| Formula | Space group | System | Theory | Remark | Energy released on relaxing charge state +1 from the equilibrium geometry of charge state 0 to its own [eV] | Huang–Rhys factor S for relaxation in charge state +1 from the geometry of charge state 0 | Effective phonon energy at charge +1, +1/0 configuration coordinate [meV] | Energy released on relaxing charge state 0 from the equilibrium geometry of charge state +1 to its own [eV] | Huang–Rhys factor S for relaxation in charge state 0 from the geometry of charge state +1 | Effective phonon energy at charge 0, +1/0 configuration coordinate [meV] |
|---|---|---|---|---|---|---|---|---|---|---|
| monoclinic HfO2 | P21/c | Ti on Hf's site next to interstitial N, net spin 0 μB at charge +1 and 1 μB at charge 0, in a metastable form at charge 0 | HISS | one charge is never the lowest (negative U); such values missed their lab check | 1.04 | 20 | 46 | 1.06 | 21 | 45 |